When Tl3YF6 (thallium yttrium fluoride) (space group P21/c) is calculated with r2SCAN, with faces that a learned potential relaxed and DFT didn't, the formation energy of a 5 nm particle, from slabs that a learned potential relaxed and DFT didn't is -2.847 eV per atom.
We ran PBEsol, with faces that a learned potential relaxed and DFT didn't on VSiAs (space group Pnma) and found that its formation energy of a 5 nm particle, from slabs that a learned potential relaxed and DFT didn't is -0.289 eV per atom.
We ran r2SCAN, with faces that a learned potential relaxed and DFT didn't on indium gallium zinc oxide (space group P2/m) and found that its formation energy of a 5 nm particle, from slabs that a learned potential relaxed and DFT didn't is -1.793 eV per atom.
When Ca3Cu2O4Cl2 (space group I4/mmm) is calculated with r2SCAN+rVV10, with faces that a learned potential relaxed and DFT didn't, the formation energy of a 5 nm particle, from slabs that a learned potential relaxed and DFT didn't is -2.214 eV per atom.
We ran r2SCAN, with faces that a learned potential relaxed and DFT didn't on BaPtO3 (space group Pbca) and found that its formation energy of a 5 nm particle, from slabs that a learned potential relaxed and DFT didn't is -1.611 eV per atom.
We ran r2SCAN, with faces that a learned potential relaxed and DFT didn't on Na2CaSi3B3 (space group P63/mcm) (face: (0 0 1)) and found that its formation energy of a 5 nm particle, from slabs that a learned potential relaxed and DFT didn't is -0.007 eV per atom.
We ran r2SCAN+rVV10, with faces that a learned potential relaxed and DFT didn't on Cu3Ge5P6 (space group I-43m) and found that its formation energy of a 5 nm particle, from slabs that a learned potential relaxed and DFT didn't is 0.117 eV per atom.
We ran r2SCAN, with faces that a learned potential relaxed and DFT didn't on BaSe3 (space group P-421m) and found that its formation energy of a 5 nm particle, from slabs that a learned potential relaxed and DFT didn't is -1.122 eV per atom.
We ran r2SCAN, with faces that a learned potential relaxed and DFT didn't on HfZrCo2Al8Sb4 (space group I4/mmm) (face: (0 0 1)) and found that its formation energy of a 5 nm particle, from slabs that a learned potential relaxed and DFT didn't is 0.042 eV per atom.
We ran PBEsol, with faces that a learned potential relaxed and DFT didn't on Sc2PdSn intermetallic (space group Fm-3m) and found that its formation energy of a 5 nm particle, from slabs that a learned potential relaxed and DFT didn't is -0.575 eV per atom.
When Sr3IrO6 (strontium iridium oxide) (space group P21/c) is calculated with r2SCAN+rVV10, with faces that a learned potential relaxed and DFT didn't, the formation energy of a 5 nm particle, from slabs that a learned potential relaxed and DFT didn't is -2.212 eV per atom.
When NdRuSiF (space group P4/nmm) (face: (0 0 1)) is calculated with r2SCAN, with faces that a learned potential relaxed and DFT didn't, the formation energy of a 5 nm particle, from slabs that a learned potential relaxed and DFT didn't is -1.812 eV per atom.
We ran r2SCAN+rVV10, with faces that a learned potential relaxed and DFT didn't on CsLiBeGeP4 (space group I-4) (face: (0 0 1)) and found that its formation energy of a 5 nm particle, from slabs that a learned potential relaxed and DFT didn't is -0.324 eV per atom.
When Gd2Fe2I (gadolinium iron iodide) (space group P63/mmc) (face: (0 0 1)) is calculated with r2SCAN, with faces that a learned potential relaxed and DFT didn't, the formation energy of a 5 nm particle, from slabs that a learned potential relaxed and DFT didn't is -0.251 eV per atom.
When MgTiGaB3 (magnesium titanium gallium boride) (space group P-3m1) is calculated with r2SCAN, with faces that a learned potential relaxed and DFT didn't, the formation energy of a 5 nm particle, from slabs that a learned potential relaxed and DFT didn't is -0.423 eV per atom.
When Hf4Ti2TlPbB10 (space group P3m1) is calculated with r2SCAN, with faces that a learned potential relaxed and DFT didn't, the formation energy of a 5 nm particle, from slabs that a learned potential relaxed and DFT didn't is -0.700 eV per atom.
We ran r2SCAN+rVV10, with faces that a learned potential relaxed and DFT didn't on LiSr2SiCl (space group P63/mmc) and found that its formation energy of a 5 nm particle, from slabs that a learned potential relaxed and DFT didn't is -1.063 eV per atom.
When Bi6Zr5Se16 (bismuth zirconium selenide) (space group C2/m) is calculated with rev-vdW-DF2, with faces that a learned potential relaxed and DFT didn't, the formation energy of a 5 nm particle, from slabs that a learned potential relaxed and DFT didn't is -0.748 eV per atom.
When iron oxyfluoride (space group Pbam) is calculated with r2SCAN+U, with faces that a learned potential relaxed and DFT didn't, the formation energy of a 5 nm particle, from slabs that a learned potential relaxed and DFT didn't is -2.025 eV per atom.
We ran r2SCAN, with faces that a learned potential relaxed and DFT didn't on Cs4CaIn2As4 (cesium calcium indium arsenide) (space group Pccm) and found that its formation energy of a 5 nm particle, from slabs that a learned potential relaxed and DFT didn't is -0.649 eV per atom.
When Rb2NaNbF6 (rubidium sodium niobium fluoride) (space group I4/mmm) is calculated with r2SCAN, with faces that a learned potential relaxed and DFT didn't, the formation energy of a 5 nm particle, from slabs that a learned potential relaxed and DFT didn't is -3.022 eV per atom.
When Cu10Al6TiTe16 (copper aluminum titanium telluride) (space group I-43m) is calculated with r2SCAN+rVV10, with faces that a learned potential relaxed and DFT didn't, the formation energy of a 5 nm particle, from slabs that a learned potential relaxed and DFT didn't is -0.267 eV per atom.
When Na2Pd5AlI2Cl2 (space group I4/mmm) (face: (0 0 1)) is calculated with r2SCAN+rVV10, with faces that a learned potential relaxed and DFT didn't, the formation energy of a 5 nm particle, from slabs that a learned potential relaxed and DFT didn't is -0.893 eV per atom.
We ran r2SCAN, with faces that a learned potential relaxed and DFT didn't on Tl4Cu3CdF12 (thallium copper cadmium fluoride) (space group Im-3) and found that its formation energy of a 5 nm particle, from slabs that a learned potential relaxed and DFT didn't is -1.939 eV per atom.
When InSn2Bi (space group I-42d) (face: (0 0 1)) is calculated with r2SCAN+rVV10, with faces that a learned potential relaxed and DFT didn't, the formation energy of a 5 nm particle, from slabs that a learned potential relaxed and DFT didn't is 0.223 eV per atom.
When lanthanum monogermanide (space group Cmcm) is calculated with r2SCAN, with faces that a learned potential relaxed and DFT didn't, the formation energy of a 5 nm particle, from slabs that a learned potential relaxed and DFT didn't is -0.712 eV per atom.
We ran r2SCAN, with faces that a learned potential relaxed and DFT didn't on SrCu2(BO3)2 (space group I-42m) and found that its formation energy of a 5 nm particle, from slabs that a learned potential relaxed and DFT didn't is -2.028 eV per atom.
We ran r2SCAN+U, with faces that a learned potential relaxed and DFT didn't on bixbyite-type ferric oxide and found that its formation energy of a 5 nm particle, from slabs that a learned potential relaxed and DFT didn't is -1.559 eV per atom.
We ran r2SCAN, with faces that a learned potential relaxed and DFT didn't on NaFe4As2 (space group P42/mnm) and found that its formation energy of a 5 nm particle, from slabs that a learned potential relaxed and DFT didn't is 0.031 eV per atom.
We ran r2SCAN+rVV10, with faces that a learned potential relaxed and DFT didn't on Tl3BaV5O15 (thallium barium vanadium oxide) (space group P-1) and found that its formation energy of a 5 nm particle, from slabs that a learned potential relaxed and DFT didn't is -2.321 eV per atom.
We ran r2SCAN, with faces that a learned potential relaxed and DFT didn't on CoV2O4 spinel and found that its formation energy of a 5 nm particle, from slabs that a learned potential relaxed and DFT didn't is -2.115 eV per atom.
When LiHgSn2P2 (lithium mercury tin phosphide) (space group P-3m1) (face: (0 0 1)) is calculated with r2SCAN, with faces that a learned potential relaxed and DFT didn't, the formation energy of a 5 nm particle, from slabs that a learned potential relaxed and DFT didn't is -0.075 eV per atom.